{"compound": "NbMn3B2", "space_group": "P6/mmm", "method": "r²SCAN", "avg. Bader vol. (Nb) [Å^3]": 14.3, "avg. Bader vol. (Mn) [Å^3]": 10.4, "avg. Bader vol. (B) [Å^3]": 9.5}
{"compound": "Ta3WIr4", "space_group": "Pmmm", "method": "r²SCAN", "absorption cross section per unit volume of a small sphere in water from 400 to 700 nm [μm²/μm³]": 8.6, "absorption cross section per unit volume of a small sphere in water from 700 to 1350 nm [μm²/μm³]": 7.0}
{"compound": "Ca3Ga2Ge3", "space_group": "Cmcm", "method": "r²SCAN", "unscreened free-electron (Drude) plasma energy [eV]": 2.76, "minimum unscreened ħω_p over polarizations [eV]": 2.15, "energy of the lowest-lying plasmon [eV]": 13.76, "solar-weighted absorptance of an optically thick sample [%]": 54, "T_lum (film thickness 10 nm) [%]": 27, "width of the energy range where the principal components of Re ε differ in sign [eV]": 0.00}
{"compound": "ErZnGa", "space_group": "P63/mmc", "method": "r²SCAN", "remark": "4f levels left out", "calculated band gap [eV]": 0.00}
{"compound": "Ca2PdSb2", "space_group": "C2/m", "method": "r²SCAN+rVV10", "ρ × λ (worst axis) [×10⁻¹⁶ Ω m²]": 56.1}
{"compound": "La2AgAu4Zn3", "space_group": "P-4m2", "method": "r²SCAN", "lightness (L*)": 84, "a* value": 1, "CIE 1976 b* coordinate": 13, "chroma C*": 13}
{"compound": "C8H16BaN4O9S2", "space_group": "P-1", "method": "r²SCAN+rVV10", "effective mass of holes in the [110] direction [m0]": 3.5, "hole effective mass at 10° from the normal to the ab plane [m0]": 18, "hole effective mass at 10° from [1−10] [m0]": 22}
{"compound": "CsRbPuO3", "space_group": "C2/c", "method": "r²SCAN", "effective hole mass along a direction tilted 2° from the c axis [m0]": 8.6}
{"compound": "Sc2PdGe3", "space_group": "Cm", "method": "r²SCAN", "single-crystal elastic constant C44 [GPa]": 43.1, "single-crystal elastic constant C55 [GPa]": 40.1, "single-crystal elastic constant C66 [GPa]": 19.2, "single-crystal elastic constant C15 [GPa]": -10.6, "single-crystal elastic constant C25 [GPa]": 3.6, "single-crystal elastic constant C35 [GPa]": -15.3}
{"compound": "Li5VCl8", "space_group": "Cmmm", "method": "r²SCAN+U", "T_N [K]": 0.77, "T_MF [K]": 1.2, "Curie-Weiss temperature θ_CW [K]": -1.6, "width of the magnon spectrum [meV]": 0.36, "maximum spin wave speed c_max [km s⁻¹]": 0.27, "minimum spin-wave velocity [km s⁻¹]": 0.12}
{"compound": "La2ZnMoO6", "space_group": "P-1", "method": "r²SCAN+U", "m*_DOS (electrons) [m0]": 10, "effective density of states in the conduction band at 300 K [per cm³]": 8.3e+20, "energy offset of the next same-spin conduction band [eV]": 0.90, "m_h [m0]": 6.7, "m_dh* [m0]": 10, "effective valence band density of states (300 K) [per cm³]": 8.5e+20}
{"compound": "Rb3YU2Se6", "space_group": "C2/m", "method": "r²SCAN+rVV10 shifted to the HSE06 gap", "calculated onset–gap separation (E_onset − E_gap) [eV]": 0.00, "photon energy at which the direct absorption coefficient reaches 10 μm⁻¹ [eV]": 1.47, "α at 589 nm (direct transitions only) [per μm]": 13, "maximum theoretical PV efficiency for a 0.5-micrometer-thick absorber (direct absorption only) [%]": 32.6}